Simulation summary

one Ne atom on free-standing monolayer h-BN with a six-atom hole (one ring) whose 6 rim atoms each carry one H
functional: r2SCAN+rVV10
remark: r2SCAN+rVV10 missed its lab check on the few such cases measured
ΔE (free gas → permeation TS): 0.68 eV
physisorption energy E_phys (negative if exothermic): -0.064 eV
energy difference between the permeation transition state and the physisorbed state: 0.74 eV

single Cl2 molecule on a free-standing nanoporous h-BN monolayer (one N and its three nearest neighbours removed, 6 pore-edge atoms substituted by O)
functional: rev-vdW-DF2 on r2SCAN+rVV10 geometries
remark: r2SCAN+rVV10 missed its lab check on the few such cases measured; partly strain, at r2SCAN+rVV10's lattice constant
ΔE (free gas → permeation TS): 1.60 eV
energy difference between the permeation transition state and the physisorbed state: 1.87 eV
energy barrier from the in-pore well to the highest point of the permeation path: 0.34 eV

one molecule of Cl2 on a freestanding graphene monolayer missing one six-membered ring, with one hydrogen atom on each of the 6 pore-edge atoms
functional: RPBE-D3(0) on r2SCAN+rVV10 geometries
remark: r2SCAN+rVV10 missed its lab check on the few such cases measured; Cl comes free of the sheet; one such state, which may not be the lowest
energy relative to the free gas (dissociated): -0.66 eV

one N2 molecule on free-standing monolayer 1H-MoS2 with one S vacancy in the upper face
functional: HSE06-D3(BJ) on r2SCAN+rVV10 geometries
remark: r2SCAN+rVV10 missed its lab check on the few such cases measured; one such state, which may not be the lowest
energy relative to the free gas (chemisorbed): 0.228 eV

one He atom on free-standing pristine monolayer 1T-HfS2
functional: HSE06-D3(BJ) on r2SCAN+rVV10 geometries
remark: r2SCAN+rVV10 missed its lab check on the few such cases measured; bonds of the sheet break open; partly strain, at r2SCAN+rVV10's lattice constant
ΔE (free gas → permeation TS): 3.49 eV
energy difference between the permeation transition state and the physisorbed state: 3.51 eV

one He atom on free-standing monolayer h-BN with a triangular nine-atom hole (six B and three N) whose 9 rim atoms each carry one H
functional: HSE06-D3(BJ) on r2SCAN+rVV10 geometries
remark: r2SCAN+rVV10 missed its lab check on the few such cases measured; partly strain, at r2SCAN+rVV10's lattice constant
ΔE (free gas → permeation TS): 0.004 eV
energy difference between the permeation transition state and the physisorbed state: 0.027 eV

atomic Xe (one atom) on free-standing graphene with a single-ring hexavacancy lined by 6 N atoms in place of its rim carbons
functional: rev-vdW-DF2 on r2SCAN+rVV10 geometries
remark: r2SCAN+rVV10 missed its lab check on the few such cases measured; partly strain, at r2SCAN+rVV10's lattice constant
ΔE (free gas → permeation TS): 2.04 eV
energy difference between the permeation transition state and the physisorbed state: 2.27 eV

atomic Ne (one atom) on free-standing graphene with a single-ring hexavacancy lined by 6 N atoms in place of its rim carbons
functional: r2SCAN+rVV10
remark: r2SCAN+rVV10 missed its lab check on the few such cases measured
ΔE (free gas → permeation TS): 0.043 eV
physisorption energy E_phys (negative if exothermic): -0.083 eV
energy difference between the permeation transition state and the physisorbed state: 0.126 eV

one Ar atom on free-standing pristine monolayer InSe
functional: rev-vdW-DF2 on r2SCAN+rVV10 geometries
remark: r2SCAN+rVV10 missed its lab check on the few such cases measured; partly strain, at r2SCAN+rVV10's lattice constant
ΔE (free gas → permeation TS): 4.78 eV
energy difference between the permeation transition state and the physisorbed state: 4.86 eV
energy barrier from the in-pore well to the highest point of the permeation path: 2.55 eV

one Ar atom on free-standing monolayer h-BN with a four-atom hole (one N and its three neighbours) whose 6 rim atoms are replaced by O
functional: rev-vdW-DF2 on r2SCAN+rVV10 geometries
remark: r2SCAN+rVV10 missed its lab check on the few such cases measured; partly strain, at r2SCAN+rVV10's lattice constant
ΔE (free gas → permeation TS): 1.36 eV
energy difference between the permeation transition state and the physisorbed state: 1.48 eV

one H2O molecule on free-standing pristine monolayer InSe
functional: HSE06-D3(BJ) on r2SCAN+rVV10 geometries
remark: r2SCAN+rVV10 missed its lab check on the few such cases measured; bonds of the sheet break open; partly strain, at r2SCAN+rVV10's lattice constant
ΔE (free gas → permeation TS): 1.72 eV
energy difference between the permeation transition state and the physisorbed state: 1.89 eV

one He atom on free-standing pristine monolayer 1H-MoS2
functional: HSE06-D3(BJ) on r2SCAN+rVV10 geometries
remark: r2SCAN+rVV10 missed its lab check on the few such cases measured; partly strain, at r2SCAN+rVV10's lattice constant
ΔE (free gas → permeation TS): 5.29 eV
energy difference between the permeation transition state and the physisorbed state: 5.31 eV

single N2 molecule on a pristine freestanding hexagonal SiO2 bilayer
functional: rev-vdW-DF2 on r2SCAN+rVV10 geometries
remark: r2SCAN+rVV10 missed its lab check on the few such cases measured; partly strain, at r2SCAN+rVV10's lattice constant
ΔE (free gas → permeation TS): 0.80 eV
energy difference between the permeation transition state and the physisorbed state: 0.90 eV
energy barrier from the in-pore well to the highest point of the permeation path: 0.67 eV

one Ar atom on free-standing graphene with a divacancy whose 4 rim atoms are replaced by O
functional: rev-vdW-DF2 on r2SCAN+rVV10 geometries
remark: r2SCAN+rVV10 missed its lab check on the few such cases measured; partly strain, at r2SCAN+rVV10's lattice constant
ΔE (free gas → permeation TS): 5.49 eV
energy difference between the permeation transition state and the physisorbed state: 5.61 eV

single Ne atom interacting with a perfect free-standing monolayer of 1H-TaS2
functional: rev-vdW-DF2
remark: r2SCAN+rVV10 missed its lab check on the few such cases measured
ΔE (free gas → permeation TS): 5.44 eV
physisorption energy E_phys (negative if exothermic): -0.041 eV
ΔE (in-pore well, vs. free gas): 5.37 eV
energy difference between the permeation transition state and the physisorbed state: 5.48 eV
energy barrier from the in-pore well to the highest point of the permeation path: 0.063 eV

one Kr atom on free-standing monolayer h-BN with a ten-atom hole (two fused rings) whose 8 rim atoms each carry one H, the relaxed defect's two sides differ, and one is called the upper
functional: r2SCAN+rVV10
remark: r2SCAN+rVV10 missed its lab check on the few such cases measured
ΔE (free gas → permeation TS): 0.37 eV
adsorption energy (in its physisorption well on the upper side, negative if bound): -0.125 eV
adsorption energy (in its physisorption well on the way out below, negative if bound): -0.123 eV
barrier to pass through the sheet from its physisorption well on the upper side: 0.49 eV

single Ne atom interacting with a perfect free-standing monolayer of 1H-WSe2
functional: RPBE-D3(0) on r2SCAN+rVV10 geometries
remark: r2SCAN+rVV10 missed its lab check on the few such cases measured; partly strain, at r2SCAN+rVV10's lattice constant
ΔE (free gas → permeation TS): 7.96 eV
energy difference between the permeation transition state and the physisorbed state: 8.02 eV
energy barrier from the in-pore well to the highest point of the permeation path: 0.228 eV